{"formula": "bare Rh(111)", "case": "C atom (bonded to 3 H and C) of intact adsorbed HNEtMe, coverage 1.01 per nm²", "xc": "r2SCAN ΔSCF on r2SCAN+rVV10 geometries", "remark": "not checked against measurements", "core-level C 1s binding-energy shift (relative to C bonded to 3 H and C in gaseous HNEtMe, after adding the adsorbate-free surface's work function) [eV]": -0.80, "initial-state part of the C 1s shift (relative to C bonded to 3 H and C in gaseous HNEtMe, after adding the adsorbate-free surface's work function) [eV]": 1.54, "final-state (screening) part of the C 1s shift (relative to C bonded to 3 H and C in gaseous HNEtMe, after adding the adsorbate-free surface's work function) [eV]": -2.34}
{"formula": "fluorinated wurtzite-phase ZnO(101̄0) carrying 11.9 F/nm²", "case": "C atom (bonded to 3 H and C) of intact adsorbed EtSH, 0.75 nm⁻² coverage", "xc": "HSE06 ΔSCF on r2SCAN+rVV10 geometries", "remark": "not checked against measurements; the surface is metastable, as it has a lower form; a bond of the surface opens", "C 1s binding energy shift relative to C bonded to 3 H and C in gas-phase ethanethiol [eV]": 0.62}
{"formula": "am-Al₂O₃ with a surface OH concentration of 7.2 per nm²", "case": "C atom (bonded to 2 H and 2 C) of intact adsorbed (3-aminopropyl)triethoxysilane, 0.45 nm⁻² coverage", "xc": "PBEsol ΔSCF on r2SCAN+rVV10 geometries", "remark": "not checked against measurements; one small patch, and a learned potential made the glass; the surface is metastable, as it has a lower form", "core-level C 1s binding-energy shift (relative to C bonded to 2 H and 2 C in gaseous APTES) [eV]": 0.01}
{"formula": "Si(111) slab with every first-layer Si terminated by a single CH₃", "case": "C atom (in C2H4; bonded to 2 H and C, and to C of the surface) of reacted C2H4 (turned into C3H7 (with CH3 from the slab, on Si)), 0.87 nm⁻² coverage", "xc": "PBEsol ΔSCF on r2SCAN+rVV10 geometries", "remark": "not checked against measurements; other products may be lower", "C 1s binding energy minus that of C bonded to 2 H and C in gaseous C₂H₄ [eV]": -1.96}